First-principles data

At the r²SCAN+rVV10 level, an O vacancy near the interface of Si4O5N2 on Si(001) (0.8 Å into the amorphous Si4O5N2 from interface 1, total charge 0, reaction: among the atoms of Si-Si + HF, a step that breaks F-H and forms Si-F and Si-H) (remark: one path at one site in one model; a more direct path may be much lower; an end point may not be fully relaxed; may include a change elsewhere in the stack; the climb out of an intermediate well exceeds this barrier; more than one step, with one saddle converged; not checked against measurements) shows an E<sub>a</sub> (forward) of 0.15 eV.

At the HSE06 level, an ordinary Si-O bond near the interface of SiO<sub>2</sub> with 4H-SiC(11-20) (0.2 Å into the 4H-SiC from interface 1, total charge 0, reaction: Si-O + H2O → Si-OH + H-O) (remark: one path at one site in one model; may include a change elsewhere in the stack; not checked against measurements) shows an E<sub>a</sub> (forward) of 3.38 eV.

According to r²SCAN, a regular Si-O bond in the near-interface region of SiO<sub>2</sub> on the polar surfaces of GaN (1.4 Å into the amorphous SiO2 from interface 2, the N face, (000-1), of GaN against SiO2, total charge 0, reaction: Si-O + H2 → Si-H + H-O) (remark: one path at one site in one model; the bonds that change differ from those named; may include a change elsewhere in the stack; not checked against measurements) has an E<sub>a</sub> (forward) of 3.01 eV, an E<sub>a</sub>,rev of 1.29 eV and a reaction energy (negative = exothermic) of 1.73 eV.

At the HISS level, a regular Si–O bond near the SiO<sub>2</sub>/Si<sub>0.5</sub>Ge<sub>0.5</sub>(001) interface, with the Si<sub>0.5</sub>Ge<sub>0.5</sub> strained to Si (0.8 Å into the amorphous SiO2 from interface 1, total charge 0, reaction: among the atoms of Si-O + H2O, a step that breaks O-H and forms Si-O, Si-O and O-H) (remark: one path at one site in one model; a more direct path may be much lower; not checked against measurements) shows an E<sub>a</sub> (forward) of 2.33 eV and an E<sub>a</sub>,rev of 0.87 eV.

According to HSE06, a normal As–As bond in the vicinity of the GaAs(001)/Al<sub>2</sub>O<sub>3</sub> interface (GaAs with As termination) (1.0 Å into the GaAs from interface 1, the upper As-terminated (001) face of GaAs against Al2O3, total charge 0, reaction: As-As + NH3 → As-NH2 + H-As) (remark: one path at one site in one model; not checked against measurements) has an E<sub>a</sub> (forward) of 2.15 eV.

According to LC-ωPBE, Ge_2O≡Ge dangling bond near the Ge(001)/GeO<sub>2</sub> interface (0.9 Å into the Ge from interface 1, total charge 0, reaction: Ge• + HF → Ge-F + H) (remark: one path at one site in one model; a route with other bond changes is lower; the path isn't fully converged; more than one step, with one saddle converged; not checked against measurements) has an E<sub>a</sub> (forward) of 1.60 eV.

According to HSE06, a near-interface Si dangling bond with three O neighbours in SiO<sub>2</sub>/Si(001) (model 4) (3.3 Å into the amorphous SiO2 from interface 1, total charge +1, reaction: Si-H + H on an anion → bare Si + H2) (remark: one path at one site in one model; this method missed its lab check) has an E<sub>a</sub> (forward) of 1.04 eV, an E<sub>a</sub>,rev of 0.23 eV and a reaction energy (negative = exothermic) of 0.81 eV.

According to r²SCAN, a Ga DB backed by three As atoms near the In<sub>0.5</sub>Ga<sub>0.5</sub>As(110)/Al<sub>2</sub>O<sub>3</sub> interface (0.8 Å into the In0.5Ga0.5As from interface 2, the lower (110) face of In0.5Ga0.5As against Al2O3, total charge +1, reaction: Ga-H + H in a bond of the channel → bare Ga + H2) (remark: one path at one site in one model; the bonds that change differ from those named; not checked against measurements) has an E<sub>a</sub> (forward) of 0.85 eV, an E<sub>a</sub>,rev of 1.12 eV and a reaction energy (negative = exothermic) of -0.26 eV.

At the r²SCAN+rVV10 level, an O vacancy near the interface of amorphous Al2O3 on amorphous SiO2 (5.2 Å into the amorphous Al2O3 from interface 1, total charge 0, reaction: among the atoms of the O vacancy + H2, a step that breaks Al-O, Al-H, Al-H, Al-O, Al-H and Al-O and forms Al-O, Al-O, Al-O and Al-H) (remark: one path at one site in one model; a more direct path may be much lower; more than one step, with one saddle converged; not checked against measurements) shows an E<sub>a</sub> (forward) of 0.97 eV.

At the r²SCAN level, an O vacancy near the amorphous Al<sub>2</sub>O<sub>3</sub>/β-Ga<sub>2</sub>O<sub>3</sub>(-201) interface (3.1 Å into the β-Ga2O3 from interface 2, total charge +1, reaction: H in the O vacancy → the vacancy + H on a nearby anion) (remark: one path at one site in one model; not checked against measurements) shows an E<sub>a</sub> (forward) of 2.21 eV, an E<sub>a</sub>,rev of 1.10 eV and a reaction energy (negative = exothermic) of 1.11 eV.

At the HISS level, a pristine Al-O bond near the interface of amorphous Al<sub>2</sub>O<sub>3</sub> on one-layer WSe<sub>2</sub> (1.8 Å into the amorphous Al2O3 from interface 1, total charge 0, reaction: among the atoms of Al-O + HF, a step that breaks Al-O and O-H and forms Al-F and O-H) (remark: one path at one site in one model; a more direct path may be much lower; an end point may not be fully relaxed; may include a change elsewhere in the stack; not checked against measurements) shows an E<sub>a</sub> (forward) of 0.78 eV and an E<sub>a</sub>,rev of 0.06 eV.

According to HISS, an O vacancy near the interface of amorphous La2O3 on amorphous SiO2 (2.4 Å into the amorphous La2O3 from interface 1, total charge 0, reaction: the O vacancy + H2 → 2 H on its cations) (remark: one path at one site in one model; the start was held apart, and is no minimum; a doubtful saddle; no saddle lies above both ends; a lower spin state wasn't relaxed; not checked against measurements) has an E<sub>a</sub> (forward) of 0.00 eV.

At the RPBE level, an N dangling bond (backed by three Ga) near the interface of Al2SiO5 on GaN(0001) (1.1 Å into the GaN from interface 2, the N face, (000-1), of GaN against Al2SiO5, total charge 0, reaction: N-H + H′2 → N-H′ + HH′) (remark: one path at one site in one model; not checked against measurements) shows an E<sub>a</sub> (forward) of 1.51 eV, an E<sub>a</sub>,rev of 1.51 eV and a reaction energy (negative = exothermic) of 0.00 eV.

At the HSE06 level, an O vacancy near the interface of amorphous SiO2 on rutile SnO2(101) (1.9 Å into the rutile SnO2 from interface 1, total charge 0, reaction: the O vacancy + H2 → 2 H on its cations) (remark: one path at one site in one model; the H2 is bound to the site; not checked against measurements) shows an E<sub>a</sub> (forward) of 0.16 eV, an E<sub>a</sub>,rev of 1.52 eV and a reaction energy (negative = exothermic) of -1.36 eV.

According to r²SCAN, a C dangling bond (backed by three C) near the interface of SiO2 on diamond(111) (0.7 Å into the diamond from interface 1, total charge +1, reaction: C-H + H on an anion → bare C + H2) (remark: one path at one site in one model; not checked against measurements) has an E<sub>a</sub> (forward) of 3.02 eV, an E<sub>a</sub>,rev of 0.36 eV and a reaction energy (negative = exothermic) of 2.66 eV.

At the RPBE level, an O dangling bond (backed by one Si) near the interface of amorphous SiO2 on monolayer MoS2 (2.4 Å into the amorphous SiO2 from interface 2, total charge 0, reaction: O-H → bare O + H on a nearby anion) (remark: one path at one site in one model; not checked against measurements) shows an E<sub>a</sub> (forward) of 2.30 eV, an E<sub>a</sub>,rev of 0.23 eV and a reaction energy (negative = exothermic) of 2.07 eV.